Task: estimate the r2SCAN+rVV10 result for NiSeS in P3m1.
Answer: ε_1 at 633 nm -4.3 and optical dielectric constant (imaginary part, 633 nm) 25

Task: estimate the r2SCAN+rVV10 result for Sr3CaP3 in P213.
Answer: shear modulus 23.4 GPa, Young's modulus 59.9 GPa, Poisson's ratio ν 0.28, ρ 3.49 g/cc, modulus of hydrostatic compression 45.8 GPa and A_U 0.56